1. Ag-Au-Sn compound Ag₃Au₃Sn₂ (#31), (2+2) SL: DFT (PBEsol) average volume per atom 18.4 Å^3/atom
2. Ti-Sn compound Ti₃Sn (#59): DFT (r2SCAN) calculated band-gap energy 0.00 eV
3. InCrFCl₂ (#123): vdW-DF2 magnetization M 0.80 μB/atom
4. C11b Cr₂Al (#139): DFT (r2SCAN) bulk modulus B 200 GPa
5. Cu-Sn compound Cu₅Sn (#155): DFT (r2SCAN) average volume per atom 13.1 Å^3/atom
6. AuInGeSe₄ (#82): DFT (r2SCAN) (remark: doubtful: it includes the strain energy of another functional's geometry) formation energy from the elements -0.36 eV atom⁻¹
7. RbHTe (#11): r²SCAN+D3(BJ)-ATM harmonic mean of the directional hole effective masses 0.779 m_e, highest Gamma-point phonon wavenumber of the calculated cell 2066 1/cm
8. CaPbCu4O6 (P21/m), 2 + 2 superlattice: PBEsol+DMFT calculated band-gap energy 1.65 eV
9. Ta₂Zr₂In₂AlGa (#99), (3+3) SL: DFT (r2SCAN) (remark: doubtful: differences from other cells or methods may come from unequal k-meshes, smearings or other settings) N(E) within ~0.4 eV of EF 0.418 states/eV per atom
10. LiSmTe2 (R-3m): DFT (PBEsol) N(E) within ~0.4 eV of EF 2.102 states/eV per atom, degree of spin polarisation around EF 86.90 %, highest spin magnetic moment among all atomic sites 5.292 μB
11. Ti-Mo compound Ti₄Mo (#87): PET-MAD-S 1.6 (machine-learned potential) formation energy from the elements -0.07 eV atom⁻¹
12. Cr3Si-type V₃Au: SevenNet-0 (machine-learned potential) formation energy from the elements -0.04 eV atom⁻¹